First-principles data

MgCd2InPd6Si2 (No. 160) / DFT-PBEsol / V/N: 16.1 Å3/atom